DFT results

| Formula | Space group | Case | Functional | Remark | Principal component of A(¹⁷O) with the smallest absolute value [MHz] | Intermediate-magnitude principal value of the ¹⁷O hyperfine tensor [MHz] | ¹⁷O HFC principal value Aii (greatest in magnitude) [MHz] | Core correction A1c to the ¹⁷O Fermi-contact hyperfine coupling [MHz] |
|---|---|---|---|---|---|---|---|---|
| alpha-quartz SiO2 | P3221, no. 154 | B interstitial (B_i), charge +2, spin 1/2, about C1 symmetry, nucleus: O with 1 B at 1.54 Å and 2 Si at 1.71 to 1.76 Å, 1.54 Å from the atom with the most spin | DFT-HSE06 | this charge is never the stable one | -25.1 | -26.3 | -43.9 | 3.33 |